Simulation summary

With PBEsol, we obtain for TaWRu<sub>4</sub>Rh<sub>2</sub> [P4/mmm, No. 123] an E<sub>f</sub> of -0.24 eV/atom.
With vdW-DF-cx, we obtain for Ca<sub>3</sub>MgC<sub>6</sub> [Pm, No. 6] (remark: doubtful: it includes the strain energy of another functional's geometry) an E<sub>f</sub> of -0.01 eV/atom.